formula & case & theory & remark & result \\
\hline
indium gallium oxide (amorphous, 2 In per 1 Ga) & defect-free & HSE06 on r²SCAN geometries & such values missed their lab check, which had only other elements; a learned potential made the glass & mean absolute ¹¹⁵In quadrupolar coupling constant C_Q averaged over 8 quenched samples 214 MHz; ¹¹⁵In ⟨abs(C_Q)⟩ (min over 8 quenched cells) 200 MHz; mean absolute ¹¹⁵In quadrupolar coupling constant C_Q (maximum of 8 quenched samples) 228 MHz; 1σ scatter of the mean quadrupole coupling constant magnitude C_Q of ¹¹⁵In over 8 quenched samples 10 MHz \\
amorphous In-Ga-Zn oxide (In:Ga:Zn = 2:3:1) & 24 In atoms, defect-free, quenched sample 6 & LAK on r²SCAN geometries & such values missed their lab check, which had only other elements; a learned potential made the glass & mean absolute ¹¹⁵In quadrupolar coupling constant C_Q over all sites 218 MHz; magnitude of the ¹¹⁵In quadrupole coupling constant C_Q averaged over the 10 atoms with 5 O nearest neighbors 254 MHz; magnitude of the ¹¹⁵In quadrupole coupling constant C_Q averaged over the 13 atoms with 6 O nearest neighbors 192 MHz \\